zinc-blende indium phosphide in F-43m, phosphorus vacancy defect next to a beryllium substitutional on indium, charge +2, atom: Be with 3 P at 2.14 Å, part of the defect / r2SCAN ΔSCF (remark: such values missed their lab check, which had only other elements; one k-point can split like atoms by about 0.3 eV; functionals differ on Be's initial-state shifts) / initial-state part of the Be 1s shift (relative to Be on In's site at charge -1) 0.81 eV / final-state (screening) part of the Be 1s shift (relative to Be on In's site at charge -1) 0.18 eV